{"formula": "Fe3Co7", "sg": "P4/mmm", "case": "(001) surface", "xc": "DFT-r2SCAN", "specific surface energy [J/m²]": 2.72}
{"formula": "In2AgAsSe2", "sg": "Cm, No. 8", "case": "(112) surface plane", "xc": "r2SCAN+rVV10", "specific surface energy [J/m²]": 0.50}
{"formula": "InPd2Ba", "sg": "Pmmn, No. 59", "case": "(001) surface plane", "xc": "DFT (LDA)", "specific surface energy [J/m²]": 0.50}
{"formula": "AlNi4La2Si3", "sg": "P-4m2, No. 115", "case": "(103) surface plane, spin-paired calculation", "xc": "DFT-r2SCAN", "specific surface energy [J/m²]": 1.37}
{"formula": "CoCs2Se2", "sg": "Ibam, No. 72", "case": "(110) surface plane", "xc": "DFT-r2SCAN", "specific surface energy [J/m²]": 0.16}
{"formula": "KZnSb", "sg": "P-6m2", "case": "(11-23) surface", "xc": "DFT-r2SCAN", "specific surface energy [J/m²]": 0.42}
{"formula": "ordered TiGe0.25Si1.75", "sg": "I2_12_12_1, No. 24", "case": "(112) surface plane", "xc": "DFT-r2SCAN", "specific surface energy [J/m²]": 1.76}
{"formula": "Rh3Ru2FeSc2B2", "sg": "Pbam, No. 55", "case": "(101) surface plane", "xc": "DFT-r2SCAN", "specific surface energy [J/m²]": 2.57}